Calculated properties

Calculations on F substituting for O in TiO<sub>2</sub> [P3<sub>1</sub>21, trigonal] (substituted fraction x = 1/18) with r²SCAN yield a net spin moment of the cell of 1 μB and a largest spin moment on one atom of 0.211 μB. Calculations on a neutral missing Ta atom in fergusonite LuTaO<sub>4</sub> [C2/c, monoclinic] (24 atoms/cell) with PBE yield a net spin moment of the cell of 5.001 μB and a largest spin moment on one atom of 0.920 μB. Calculations on O substituting for F in double perovskite Cs2AgInF6 [Fm-3m] (8.33% O) with r²SCAN yield a net spin moment of the cell of 1 μB and a largest spin moment on one atom of 0.415 μB. With PBE, we obtain for Al substituting for Ge (site 3 of 3) in Ge3Si3N8 [Pm] (1 in 6) (remark: doubtful: the moment doesn't fit the electron count, so bands are partly filled on this k-mesh) a net spin moment of the cell of 0.750 μB and a largest spin moment on one atom of 0.085 μB. Calculations on a neutral P vacancy in In4AsP3 [P-43m] (32-atom cell) with LDA (remark: doubtful) yield a net spin moment of the cell of 0.000 μB and a largest spin moment on one atom of 0.000 μB. With PBE, we obtain for a neutral Si vacancy (site 2 of 2) in SnSi3Ge4 [Pmm2] (32-atom cell) (remark: doubtful) a net spin moment of the cell of 0.241 μB and a largest spin moment on one atom of 0.019 μB. Calculations on a neutral fluorine interstitial defect in HT-LiCoO2 (28-atom host supercell) with r²SCAN+rVV10 yield a net spin moment of the cell of 1 μB and a largest spin moment on one atom of 0.397 μB. With LDA, we obtain for a neutral missing Sb atom (site 3 of 3) in a sheet of BiSb<sub>3</sub>Se<sub>4</sub>Te<sub>2</sub> (20 atoms/cell) (remark: doubtful) a net spin moment of the cell of 0.000 μB and a largest spin moment on one atom of 0.000 μB. With r²SCAN, we obtain for N substituting for O (next to 1 Hf and 1 Ti) in HfGeTi<sub>2</sub>O<sub>8</sub> [P3, trigonal] (12.5% N doping) a net spin moment of the cell of 1 μB. With PBE+rVV10L, we obtain for a neutral Se antisite on the W site (site 1 of 4) in ordered WS<sub>0.75</sub>Se<sub>1.25</sub> [P3m1, trigonal] (36 atoms/cell) (remark: doubtful) a net spin moment of the cell of 0.125 μB and a largest spin moment on one atom of 0.041 μB. With PBEsol, we obtain for a neutral As antisite on the Al site (site 1 of 2) in In<sub>2</sub>GaAl<sub>2</sub>As<sub>5</sub> [Cm, monoclinic] (30 atoms/cell) (remark: doubtful) a net spin moment of the cell of 0.101 μB and a largest spin moment on one atom of 0.013 μB. Calculations on Te substituting for I (site 2 of 2) in beta-BiI (substituted fraction x = 1/12) with optB88-vdW (remark: doubtful) yield a net spin moment of the cell of 0.494 μB and a largest spin moment on one atom of 0.133 μB. Calculations on Sb substituting for Si in quartz (SiO<sub>2</sub>) [P3<sub>2</sub>21, trigonal] (substituted fraction x = 1/9) with PBE yield a net spin moment of the cell of 1 μB and a largest spin moment on one atom of 0.212 μB. With LDA, we obtain for a neutral Cl vacancy (5-fold site) in Li6VCl8 [Fm-3m] (30-atom cell) a net spin moment of the cell of 7 μB and a largest spin moment on one atom of 2.691 μB. With PBEsol, we obtain for a neutral P antisite on the In site (site 1 of 4) in In<sub>4</sub>GaP<sub>3</sub>As<sub>2</sub> [Cm, monoclinic] (30 atoms/cell) (remark: doubtful) a net spin moment of the cell of 0.102 μB and a largest spin moment on one atom of 0.015 μB. With PBEsol, we obtain for Al substituting for Ge (site 6 of 8) in SiGe<sub>2</sub>N<sub>4</sub> [P1, triclinic] (substituted fraction x = 1/8) (remark: doubtful: the moment doesn't fit the electron count, so bands are partly filled on this k-mesh) a net spin moment of the cell of 0.500 μB and a largest spin moment on one atom of 0.058 μB.